formula	space group	method	migration barrier for interstitial Cu along the easiest path [eV]
La3Ga5O12 (lanthanum gallium oxide)	Ia-3d	r²SCAN (on a learned potential's structures, which DFT didn't relax again where its forces were small, with any size correction from that potential's own relaxations)	0.344
cubic SrTiO3	Pm-3m	r²SCAN (on a learned potential's structures, which DFT didn't relax again where its forces were small, with any size correction from that potential's own relaxations)	1.136